First-principles data

We ran HSE on W substituting for In in YInO3 in P63cm (1 in 6) and found that its substitution energy is 1.02 eV.

We ran r²SCAN on a Ta substitutional on Ag (Ta_{Ag}) in chalcopyrite AgGaTe2 (1 of 8 replaced) and found that its substitution energy is 3.04 eV.

When a Zn substitutional on Ge (Zn_{Ge}) in tantalum germanide (TaGe2) in P3212 (1 of 18 replaced) is calculated with r²SCAN, the substitution energy is -0.09 eV.

When a S substitutional on O (S_{O}) (next to 3 Ni) in nickel zinc oxide (Ni3ZnO7) in R-3 (1 of 28 replaced) is calculated with r²SCAN+rVV10, the substitution energy is 1.32 eV.

We ran GGA-PBEsol on Zr substituting for Ca in CaYAu2Ga4 in Amm2 (1 in 4) and found that its substitution energy is 0.62 eV.

We ran HSE on a Cr substitutional on Mo (Cr_{Mo}) (next to 2 Mo and 6 V) in V-Mo compound V3Mo4 in R-3 (1 of 16 replaced) and found that its substitution energy is 1.37 eV.

We ran optB88-vdW on a P substitutional on N (P_{N}) (site 3 of 4) in strontium niobium nitride (Sr2NbN3) in C2/c (1 of 12 replaced) (remark: doubtful: it includes the strain energy of another functional's geometry) and found that its substitution energy is 1.34 eV.

When an Al substitutional on Ga (Al_{Ga}) (next to 1 Ga and 3 Ir) in Sc-Ir-Ga compound Sc3IrGa3 in C2/m (1 of 18 replaced) is calculated with GGA-PBEsol, the substitution energy is -0.05 eV.

We ran HSE on an In substitutional on Zn (In_{Zn}) (6-fold site) in titanium zinc nitride (Ti3Zn3N) in Fd-3m (1 of 12 replaced) and found that its substitution energy is 0.48 eV.

We ran LDA on Te substituting for As (site 5 of 6) in Ga4PAs3 in Pm (1 in 12) (remark: doubtful: it includes the strain energy of another functional's geometry) and found that its substitution energy is 1.05 eV.

We ran rev-vdW-DF2 on Bi substituting for Si in MgCu2SiSe4 in Pmn21 (1 in 4) (remark: doubtful: it includes the strain energy of another functional's geometry) and found that its substitution energy is 1.44 eV.

When Fe substituting for Mn in CsMnCl3 in Pm-3m (1 in 8) is calculated with r²SCAN (remark: doubtful: the run may have ended in a false, metastable or unconverged electronic or spin state), the substitution energy is 2.19 eV.

We ran GGA-PBEsol on a Ni substitutional on Ti (Ni_{Ti}) in Ruddlesden–Popper Sr3Ti2O7 in I4/mmm (1 of 4 replaced) and found that its substitution energy is 7.83 eV.

We ran GGA-PBEsol on Ni substituting for Si in TiSi2 in P3212 (1 in 18) and found that its substitution energy is 1.57 eV.

When W substituting for Mo in Ta5Mo in P-3m1 (1 in 6) is calculated with GGA-PBEsol, the substitution energy is 0.14 eV.

When a Hg substitutional on Ga (Hg_{Ga}) (site 2 of 2) in indium gallium aluminum antimonide (InGa2Al3Sb6) in Cm (1 of 6 replaced) is calculated with HSE (remark: doubtful: it includes the strain energy of another functional's geometry), the substitution energy is 1.21 eV.

We ran r²SCAN+SOC on an As substitutional on Ge (As_{Ge}) (site 2 of 3) in Sn3Si4Ge7 in R3 (1 of 14 replaced) (remark: doubtful: the k-mesh, or the interpolation on it, may be too coarse) and found that its substitution energy is 0.52 eV.

We ran r²SCAN on Li substituting for Pd (next to 7 Mg, 6 Pd and 1 Sn) in Mg5Pd6Sn in P2/m (1 in 12) and found that its substitution energy is 0.85 eV.

When a S substitutional on N (S_{N}) (site 1 of 3) in zirconium niobium nitride (ZrNb2N3) in P-6m2 (1 of 24 replaced) is calculated with HSE, the substitution energy is 3.00 eV.

We ran LDA on Si substituting for N (site 4 of 5) in RbCN5O2 in P1 (1 in 20) (remark: doubtful: it includes the strain energy of another functional's geometry) and found that its substitution energy is -1.44 eV.

We ran r²SCAN+rVV10 on a Si substitutional on Al (Si_{Al}) in aluminum germanide (Al6Ge5) in R-3c (1 of 24 replaced) (remark: doubtful) and found that its substitution energy is 1.23 eV.

When As substituting for Se (next to 1 Mo and 2 Nb) in NbMo3S6Se2 in Pm (1 in 4) is calculated with MACE-MPA-0 (machine-learned potential) (remark: doubtful: it includes the strain energy of another functional's geometry), the substitution energy is 1.35 eV.

We ran LDA on Te substituting for Nb in fergusonite YNbO4 in C2/c (1 in 8) (remark: doubtful: it includes the strain energy of another functional's geometry) and found that its substitution energy is 6.46 eV.

When B replacing Cu (site 1 of 2) in famatinite-type Cu3AsSe4 (1 in 12) is calculated with MACE-MPA-0 (machine-learned potential), the substitution energy is 0.46 eV.

When a Co substitutional on Pt (Co_{Pt}) (site 1 of 3) in Sr-Pt-Zn-Ga compound Sr2Pt4Zn3Ga in C222 (1 of 12 replaced) is calculated with GGA-PBEsol, the substitution energy is 1.90 eV.

When Cd substituting for Zn (site 1 of 2) in MgZn4Te5 in I-4m2 (1 in 12) is calculated with HSE (remark: doubtful: it includes the strain energy of another functional's geometry), the substitution energy is 0.07 eV.

We ran PET-OMat-S (machine-learned potential) on a Co substitutional on Ni (Co_{Ni}) in Mn-Ni-Zn compound MnNi2Zn in Fm-3m (1 of 16 replaced) and found that its substitution energy is 0.21 eV.

We ran GAM on Au substituting for Ag (site 1 of 4) in Ag5Al7 in Pm (1 in 10) (remark: doubtful: it relaxed to a cell whose proportions differ from the given one's by over 8%) and found that its substitution energy is -0.36 eV.

We ran optB86b-vdW on a Ga substitutional on Cu (Ga_{Cu}) in beta-CuCNS in P63mc (1 of 8 replaced) (remark: doubtful: it includes the strain energy of another functional's geometry) and found that its substitution energy is 0.65 eV.

When a Te substitutional on Cl (Te_{Cl}) in RbGeF2Cl in P21/m (1 of 6 replaced) is calculated with HSE (remark: doubtful: it includes the strain energy of another functional's geometry), the substitution energy is 3.02 eV.

We ran SevenNet-0 (machine-learned potential) on a Bi substitutional on Sb (Bi_{Sb}) (site 4 of 4) in Ga3Al5As4Sb4 in R3m (1 of 12 replaced) and found that its substitution energy is 0.66 eV.

When N substituting for O in ScGeO in P4/nmm (1 in 8) is calculated with r²SCAN (remark: doubtful), the substitution energy is 3.78 eV.